Simulation summary

AM05 gives TiSn3O8 (space group C222) an excess enthalpy over a mechanical mixture of I41/amd TiO$_{2}$ and I41/amd SnO$_{2}$ of 21.54 meV atom⁻¹.
SevenNet-l3i5 (machine-learned potential) predicts that zinc-blende beryllium selenide has an average volume per atom of 17.4 Å³/atom.
DFT (r2SCAN) predicts that GaAl3N2P2 (space group P3m1) (+3% biaxial strain in the (0001) plane) has an E$_{strain}$ of 18.10 meV atom⁻¹ and an average in-plane normal stress (+ tensile, − compressive) of 5.961 GPa.
PBEsol+DMFT predicts that Pd$_{6}$AgAu$_{3}$Sn$_{2}$ (space group Cm, no. 8) has a max. long-lived d moment (PM state) of 0.019 μB, a maximum instantaneous local moment of a d shell of 0.654 μB and a quasiparticle mass enhancement of 1.019.
hybrid DFT (HSE06) gives LaRh$_{2}$B$_{2}$N (space group I4/mmm, no. 139) (remark: doubtful: it includes the strain energy of another functional's geometry) a heat of formation of -1.10 eV atom⁻¹.
DFT (r2SCAN) predicts that MgScB$_{4}$ (space group Pmma, no. 51) (2 + 2 superlattice) has a mean separation ⟨d⟩ between scandium and its 12 closest neighbors of 2.514 Å.
DD-r2SCANH predicts that Cs2LiSbCl6 (space group Fm-3m) (on the lattice of Cs2LiYCl6) has a theoretical energy band gap of 4.93 eV.
hybrid DFT (HSE06) predicts that Rb3AsSe4 (space group I-43m) has a heat of formation of -0.90 eV atom⁻¹.
HISS gives Na$_{2}$CuAsSe$_{4}$ (space group I-42m, no. 121) (on the lattice of Na2CuAsS4) a theoretical energy band gap of 1.80 eV.
DFT (r2SCAN) predicts that VMo$_{2}$W$_{3}$ (space group P4/mmm, no. 123) has a ρ of 14.33 g cm⁻³, a mean nearest-neighbour distance of 2.705 Å, a unit-cell edge length a of 3.133 Å, a lattice parameter c of 9.376 Å and a Mo-site bond length averaged over the 14 nearest neighbours of 2.899 Å.
DFT (r2SCAN) gives TaNbRu4Pt2 (space group I4/mmm) a ρ of 15.02 g cm⁻³, a mean nearest-neighbour distance of 2.746 Å, a unit-cell edge length a of 5.538 Å, a lattice parameter c of 7.699 Å and a Pt-site bond length averaged over the 12 nearest neighbours of 2.753 Å.
HSEsol predicts that NaTe (space group R3m, no. 160) has a theoretical energy band gap of 0.83 eV.